Computed values

Q: What does rev-vdW-DF2//r2SCAN+rVV10 give for the etch step (*O)2SiF2 + FNO(g) → (*O)SiF3 + *ONO (FNO breaking the Si-O back bond) on α-quartz SiO2(0001) at a coverage of 9.7 F nm⁻² (lateral cell size: 1.44 nm²) (remark: r2SCAN+rVV10 missed its lab check on barriers; a lower path may exist)?
A: The activation energy from the adsorbed state is 0.69 eV, the TS energy relative to isolated reactants is 0.53 eV, the activation energy of the reverse reaction is 0.24 eV and the overall barrier height (largest energy of any state relative to any preceding state) is 0.70 eV.

Task: estimate the rev-vdW-DF2//r2SCAN+rVV10 result for the reaction C2H5O* + H2 → EtOH + H* at a full inhibitor layer of ethanol (bound by EtOH + OH* → C2H5O* + H2O; 5.4 per nm²) on amorphous Al2O3 surface with an OH density of 7.2 nm⁻² (1.11 nm² periodic slab model) (remark: r2SCAN+rVV10 missed its lab check on layers' densities and losses; one patch of a glass that a learned potential made; the reference surface relaxed to a lower form; the slab has a lower form).
Answer: activation barrier from the adsorbed state 1.42 eV, ETS relative to the separated reactants 1.37 eV, final-state energy with products adsorbed, relative to reactants at infinite separation 1.28 eV, ΔE, separated reactants → separated products 1.94 eV and product desorption energy 0.66 eV

Q: What does PBE0-D3(BJ) on r2SCAN+rVV10 geometries give for the reaction Hf-N + H2O → Hf-OH + H-N of one molecule with one Hf-N bond in Hf2Si2O5N2 (amorphous) (at one 2.08 Å bond picked for a low transition state and for a low product, with the attacked Hf bonded to 3 N and 2 O, and the leaving N to 1 Si and 2 Hf at angles of 97° and 117° to the bond) (remark: barely checked against measurements; a learned potential made the glass; other bonds change too; probably about 0.2 eV too low, to judge by coupled cluster on molecules; the search is unsure in glasses with a metal; includes the molecule's move from another atom, where it may react more easily; the attacked bond doesn't fully break)?
A: The activation energy relative to the molecule's lowest-energy state next to the bond is 0.19 eV.

Task: estimate the RPBE//r2SCAN+rVV10 result for the reaction TiCl4 → TiCl3* + Cl* (dissociative adsorption) on bare Rh(111) (0.99 nm² cell) (remark: r2SCAN+rVV10 missed its lab check on barriers; its electronic state is in doubt; r2SCAN+rVV10's magnetism here may be an artefact).
Answer: activation energy from the adsorbed state -0.12 eV, ETS relative to separated reactants -0.38 eV, reverse reaction barrier 0.22 eV and energetic span δE, max(Ej − Ei) with state j after state i 0.00 eV

Task: estimate the RPBE//r2SCAN+rVV10 result for the reaction GeH3Cl(g) → GeH3* + Cl* (dissociative adsorption) at two bonded surface atoms (bare Si and bare Si) on otherwise H-covered Si(110) (1.25 nm² cell) (remark: r2SCAN+rVV10 missed its lab check on barriers).
Answer: activation energy from the adsorbed state 0.08 eV, ETS relative to separated reactants 0.21 eV, reverse reaction barrier 2.06 eV and energetic span δE, max(Ej − Ei) with state j after state i 0.21 eV

Task: estimate the rev-vdW-DF2//r2SCAN+rVV10 result for the reaction Cl* + B2H6 → H* + B2H5Cl on Si0.5Ge0.5(100)-(2×1):Cl (1 Cl per dimer atom) (1.22 nm² periodic slab model) (remark: r2SCAN+rVV10 missed its lab check on barriers; a lower path may exist; one random arrangement of the alloy).
Answer: activation barrier from the adsorbed state 1.62 eV and ETS relative to the separated reactants 1.45 eV

Q: What does r2SCAN+rVV10 give for the reaction SiH2(g) → SiH2* (addition to dangling bonds; one Si atom bonds to the bare site) at a bare C atom on otherwise H-saturated 4H-SiC(000-1) (with an H-terminated C neighbour, 0.98 nm² supercell) (remark: this method missed its lab check on barriers; no saddle was found)?
A: The reaction barrier referenced to the starting point of the path is 0.00 eV.

Task: estimate the r2SCAN on r2SCAN+rVV10 geometries result for the reaction Si-O + HF → Si-F + H-O of one molecule with one Si-O bond in amorphous Al2SiO5 (mean over 2 typical bonds) (remark: barely checked against measurements; a learned potential made the glass; probably about 0.2 eV too low, to judge by coupled cluster on molecules; the search is unsure in glasses with a metal; the molecule may have easier ways to react; includes the molecule's move from another atom, where it may react more easily).
Answer: activation energy relative to the molecule's lowest-energy state next to the bond 1.36 eV

Q: What does rev-vdW-DF2//r2SCAN+rVV10 give for the reaction [C4H10O3Si]H* + MoCl5 → [C4H10O3Si]MoCl4* + HCl at a full inhibitor layer of butyltrihydroxysilane (bound by Si(nBu)(OH)3 → SiC4H11O3* + ½ H2; 5.4 per nm²), less one molecule per cell, on bare (110) face of tungsten (1.48 nm² periodic slab model) (remark: not checked against measurements; an unconfirmed saddle; the adsorbed precursor is ionized, so this holds only at about one per cell; the reference layer relaxed to a lower form)?
A: The activation barrier from the adsorbed state is 1.30 eV.

Q: What does RPBE//r2SCAN+rVV10 give for the ligand transfer F* + TiCl4 → Cl* + TiFCl3, which hands Cl to a top La atom (originally bonded to 9 F) on LaF3(0001) (in-plane supercell area: 1.33 nm2) (remark: r2SCAN+rVV10 missed its lab check on barriers; a higher saddle may lie on the way; other bonds change too; the saddle may be that of another motion)?
A: The activation energy from the adsorbed state is 0.34 eV, the transition state energy with respect to the separated reactants is 0.54 eV, the reverse barrier from the adsorbed products is 0.49 eV and the maximum energy climb along the path through desorption, from any state to a later one is 0.54 eV.

Task: estimate the r2SCAN+rVV10 result for the reaction N-H* + MoCl5 → N-MoCl4* + HCl at a full inhibitor layer of butanoic acid (bound by nPrCOOH + NH2* → C4H7O2* + NH3; 4.3 per nm²) on a-Si3N4 with 4.3 NH2/nm² and 4.3 NH/nm² (1.16 nm² periodic slab model) (remark: not checked against measurements; from a constrained structure, not a true saddle; its edge-sharing tetrahedra may be unusually reactive; its electronic state is in doubt; one patch of a glass that a learned potential made; the slab has a lower form).
Answer: activation barrier from the adsorbed state 1.85 eV

Task: estimate the RPBE//r2SCAN+rVV10 result for the reaction IiPr → C9H15N2* + H* (by C-H scission, on the surface's metal atoms; IiPr = 1,3-diisopropylimidazol-2-ylidene) on bare TiN(100) (1.16 nm² cell) (remark: r2SCAN+rVV10 missed its lab check on barriers; crowded by its periodic images).
Answer: activation barrier from the adsorbed state 1.92 eV

Task: estimate the ωB97M-V//r2SCAN+rVV10 result for the reaction O-H* + Hf(MeCp)2Me(OMe) → O-Hf(MeCp)2Me* + MeOH (Hf(MeCp)2Me(OMe) = methoxo(methyl)bis(methylcyclopentadienyl)hafnium) on hydroxylated m-ZrO2(-111) with 4.5 bridging OH/nm² (1.33 nm² periodic slab model) (remark: r2SCAN+rVV10 missed its lab check on barriers; a lower path may exist; includes a rearrangement of the surface).
Answer: activation barrier from the adsorbed state 0.84 eV

Q: What does RPBE//r2SCAN+rVV10 give for the ligand transfer O* + SF4 → O-SF3* + F*, which hands F to a top Cu atom (originally bonded to 1 O) on bare Cu2O(111) (1.24 nm² cell) (remark: not checked against measurements; a barrierless path may exist; much of the barrier may be the way back from a partly reacted state)?
A: The activation energy from the adsorbed state is 0.80 eV and the transition state energy with respect to the separated reactants is 0.63 eV.

Task: estimate the rev-vdW-DF2//r2SCAN+rVV10 result for the reaction Mo(cht)(CO)3 → Mo(cht)(CO)2* + CO* (Mo(cht)(CO)3 = tricarbonyl(cycloheptatriene)molybdenum) on bare (111) face of copper (0.88 nm² periodic slab model) (remark: r2SCAN+rVV10 missed its lab check on barriers; a higher saddle may lie on the way; the adsorbed molecule has a nearly broken bond).
Answer: activation barrier from the adsorbed state 0.38 eV

Task: estimate the rev-vdW-DF2//r2SCAN+rVV10 result for the reaction BuSH → SBu* + H* (by S-H scission; BuSH = butanethiol) on a-MoO3 with 4.1 OH/nm² (Mo native oxide model) (1.46 nm² periodic slab model) (remark: r2SCAN+rVV10 missed its lab check on barriers; from a constrained structure, not a true saddle; one patch of a glass that a learned potential made).
Answer: activation barrier from the adsorbed state 1.22 eV and ETS relative to the separated reactants 0.40 eV

Task: estimate the rev-vdW-DF2//r2SCAN+rVV10 result for the reaction RuCp2 → Ru(C5H5)* + C5H5* (RuCp2 = bis(cyclopentadienyl)ruthenium) on clean NiAl(110) surface (0.92 nm² periodic slab model) (remark: r2SCAN+rVV10 missed its lab check on barriers; a higher saddle may lie on the way; a lower path may exist; other bonds change too; the saddle covers only part of the step).
Answer: activation barrier from the adsorbed state 1.61 eV and ETS relative to the separated reactants 1.03 eV

Task: estimate the r2SCAN+rVV10 result for the reaction Al(CH3)3(g) → Al(CH3)2* + CH3* (dissociative adsorption; Al(CH3)2 goes to the P atom and CH3 to the Ga atom) at two bonded surface atoms (bare Ga and bare P) on clean (110)-oriented GaP surface (computational cell spanning 1.25 nm^2) (remark: this method missed its lab check on barriers).
Answer: activation energy from the adsorbed state 0.08 eV, TS energy relative to isolated reactants -1.25 eV, reverse barrier height 0.26 eV and overall barrier height, max(Ej − Ei) over all states i and later states j 0.08 eV

Q: What does ωB97M-V//r2SCAN+rVV10 give for the ligand transfer F* + HBr → Br* + HF, which hands Br to a top Ga atom (originally bonded to 3 F and 2 O) on fluorinated β-Ga2O3(010), with 11.6 F per nm² (1.37 nm² cell) (remark: r2SCAN+rVV10 missed its lab check on barriers; the barrier may be largely the molecule's release from another site; the surface is metastable, as it has a lower form)?
A: The activation energy from the adsorbed state is 0.16 eV, the transition state energy with respect to the separated reactants is -0.50 eV, the reverse barrier from the adsorbed products is 1.03 eV and the maximum energy climb along the path through desorption, from any state to a later one is 0.94 eV.

Task: estimate the RPBE//r2SCAN+rVV10 result for the ligand transfer F* + HCl → Cl* + HF, which hands Cl to a top Zr atom (originally bonded to 6 F) on (-111) surface of β-ZrF4 (in-plane supercell area: 1.80 nm2) (remark: r2SCAN+rVV10 missed its lab check on barriers).
Answer: activation energy from the adsorbed state 0.52 eV, transition state energy with respect to the separated reactants 0.63 eV, reverse barrier from the adsorbed products 0.09 eV and maximum energy climb along the path through desorption, from any state to a later one 0.63 eV

Task: estimate the r2SCAN+rVV10 result for the reaction In-O + H2O → In-OH + H-O of one molecule with one In-O bond in InGaZnO4 (amorphous) (for the bond with the lowest-lying transition state identified) (remark: barely checked against measurements; a learned potential made the glass; probably about 0.2 eV too low, to judge by coupled cluster on molecules; the search is unsure in glasses with a metal; the molecule may have easier ways to react; the attacked bond doesn't fully break; includes the molecule's move from another atom, where it may react more easily).
Answer: activation energy relative to the molecule's lowest-energy state next to the bond 0.11 eV

Task: estimate the HSE06-D3(BJ)//r2SCAN+rVV10 result for the etch step *HfF5 + *O + HF(g) + HF(g) → *HfF5-F + *O-H + HF(g) (HF splitting its H-F bond over HfF5 and O, with a second HF as the proton's relay) on fluorinated (-111) surface of monoclinic HfO2 with 18.3 F atoms per nm² (in-plane supercell area: 1.31 nm2) (remark: not checked against measurements; other bonds change too; the barrier may be largely the molecule's release from another site; the surface is metastable, as it has a lower form).
Answer: activation energy from the adsorbed state 1.38 eV, transition state energy with respect to the separated reactants -0.01 eV and maximum energy climb along the path through desorption, from any state to a later one 1.66 eV

Q: What does RPBE//r2SCAN+rVV10 give for the etch step *Re + *F → ReF(g) (the Re is an adatom, and takes F from the terrace) on Re(0001) with 1.0 F per nm² on its terrace (1.05 nm² cell) (remark: not checked against measurements; a higher saddle may lie on the way)?
A: The reaction barrier is 0.20 eV and the reverse barrier from the adsorbed products is 1.54 eV.

Task: estimate the optB88-vdW//r2SCAN+rVV10 result for the reaction C6H6N* + NH3 → aniline + NH2* at a full inhibitor layer of aniline (bound by aniline → C6H6N* + ½ H2; 1.9 per nm²) on bare (0001) face of ruthenium (1.57 nm² periodic slab model) (remark: r2SCAN+rVV10 missed its lab check on layers' densities and losses).
Answer: activation barrier from the adsorbed state 0.32 eV, ETS relative to the separated reactants -0.53 eV, final-state energy with products adsorbed, relative to reactants at infinite separation -0.59 eV, ΔE, separated reactants → separated products 1.59 eV and product desorption energy 2.18 eV

Q: What does HSE06-D3(BJ)//r2SCAN+rVV10 give for the etch step *MgBr + HBr(g) → *MgBr-Br + H (on 1 O) (HBr splitting its H-Br bond; once the site has reacted with 1 HBr) on pristine MgO(100) (lateral cell size: 1.41 nm²) (remark: not checked against measurements; a barrierless path may exist; a lower path may exist)?
A: The activation energy from the adsorbed state is 0.29 eV and the TS energy relative to isolated reactants is -0.51 eV.

Task: estimate the rev-vdW-DF2//r2SCAN+rVV10 result for the reaction SiH4(g) → SiH3* + H* (dissociative adsorption; SiH3 goes to the Al adatom and H to the Al rest atom) at an adatom and the nearest rest atom (bare Al and bare Al) on clean Al-adatom-reconstructed AlN(0001)-2×2 (computational cell spanning 1.00 nm^2) (remark: r2SCAN+rVV10 missed its lab check on barriers; other bonds change too).
Answer: activation barrier (from an intermediate) 0.37 eV and TS energy relative to isolated reactants -0.35 eV

Task: estimate the rev-vdW-DF2//r2SCAN+rVV10 result for the reaction SiH2* → SiH* + H* (decomposition of an adsorbed fragment; the group's H moves to a surface Ge atom that is bonded to its site) bridging neighbouring atoms of two dimers in one row (Ge and Ge) on otherwise uncovered germanium (001) surface with 2×1 periodicity (2.56 nm² simulation cell) (remark: r2SCAN+rVV10 missed its lab check on barriers).
Answer: energy barrier 1.06 eV and reverse reaction barrier 0.65 eV

Q: What does RPBE//r2SCAN+rVV10 give for the reaction MoO2Cl2 → MoO2Cl* + Cl* (dissociative adsorption) on Ag(111) surface, no adsorbates or surface termination groups (1.15 nm² simulation cell) (remark: r2SCAN+rVV10 missed its lab check on barriers; the saddle may be that of another motion)?
A: The reaction barrier referenced to the starting point of the path is 0.12 eV, the ETS relative to separated reactants is 0.74 eV, the reverse reaction barrier is 0.03 eV and the energetic span δE, max(Ej − Ei) with state j after state i is 0.80 eV.

Q: What does HSE06-D3(BJ)//r2SCAN+rVV10 give for the reaction O-H* + Ti(OiPr)4 → O-Ti(OiPr)3* + iPrOH (first ligand exchange) on amorphous Ta2O5 with 4.7 OH per nm² (1.27 nm² cell) (remark: r2SCAN+rVV10 missed its lab check on barriers; one patch of a glass that a learned potential made)?
A: The activation energy from the adsorbed state is 0.71 eV, the ETS relative to separated reactants is -1.65 eV, the reverse barrier from the adsorbed products is 0.47 eV and the overall barrier height, largest energy difference between any state and a later, higher one, counting desorption is 1.15 eV.

Task: estimate the rev-vdW-DF2//r2SCAN+rVV10 result for the reaction GeH4(g) → GeH3* + H* (dissociative adsorption) at the two atoms of one dimer (bare Si and bare Si) on clean Si(001)-2×1 with a single Sn atom at the nearest non-bonded equivalent surface site (2.36 nm² simulation cell) (remark: r2SCAN+rVV10 missed its lab check on barriers).
Answer: activation energy from the adsorbed state 0.36 eV, ETS relative to separated reactants 0.00 eV and reverse reaction barrier 2.12 eV

Task: estimate the r2SCAN+rVV10 result for the reaction RuCp2 → Ru(C5H5)* + C5H5* (dissociative adsorption) on Ir(111), with a quarter layer of O in fcc hollows (2×2) (1.02 nm² simulation cell) (remark: this method missed its lab check on barriers; a lower path may exist; the saddle covers only part of the step).
Answer: activation energy from the adsorbed state 0.26 eV, ETS relative to separated reactants -0.36 eV, reverse activation barrier with an intermediate as starting state 0.57 eV and energetic span δE, max(Ej − Ei) with state j after state i 0.26 eV

Q: What does r2SCAN+rVV10 give for the reaction O-H* + HfCl4 → O-HfCl3* + HCl on hydroxylated hexagonal La2O3(0001), with 10.0 OH per nm² (1.20 nm² cell) (remark: this method missed its lab check on barriers; a higher saddle may lie on the way; includes a rearrangement of the surface; other bonds change too; the saddle may be that of another motion; the slab has a lower form; the surface has many forms, and lower ones may exist)?
A: The activation barrier from the adsorbed state is 1.45 eV.